r2SCAN+rVV10//rev-vdW-DF2 gives CH₃CHCH₂* → CH₃CCH₂* + H* on θ-CuAl₂(101) (Al/Cu-terminated) (remark: the same calculation in rev-vdW-DF2 missed its lab check) an activation energy from the adsorbed reactant of 0.99 eV and an energy of the activated complex relative to the reactant in the gas phase of 0.50 eV.
rev-vdW-DF2//r2SCAN+rVV10 predicts that the reaction O-Zr(OtBu)3* + H2O → O-Zr(OH)(OtBu)2* + tBuOH (co-reactant's ligand exchange; following O-H* + Zr(OtBu)4 → O-Zr(OtBu)3* + tBuOH; the grafted Zr is bonded to two O of the surface) on hydroxylated monoclinic ZrO₂(1̄11), with 4.5 bridging OH per nm² (cell area 1.33 nm²) (remark: not checked against measurements) has an energy of adsorption of the unreacted species (exothermic taken as negative) of -1.12 eV, a net energy change from isolated reactants to isolated products of -0.17 eV, a reaction energy from isolated reactants to adsorbed products (before desorption) of -0.61 eV and a desorption energy of the gas-phase product of 0.45 eV.
optB88-vdW//rev-vdW-DF2 predicts that the reaction Ti(CH3)2(Cp)* → Ti(CH3)2* + (Cp)* on Si-terminated TiSi(210) (axes b < c < a) (remark: this method puts whole depositions too far uphill) has a reaction energy with each species adsorbed separately of 0.45 eV.
r2SCAN+rVV10 on rescaled r2SCAN geometries gives P at a vacancy trap on the Si sublattice of NbSi₂ (P6₂22, hexagonal) (P coordination: 5 Nb + 7 Si, incl. E_f of the Si vacancy, μ_P from P2(g), μ_Si from elemental Si) (remark: not checked against measurements) a dissolution energy neglecting zero-point vibrations of -1.26 eV and a heat of solution with the ZPE correction calculated in r2SCAN of -1.24 eV.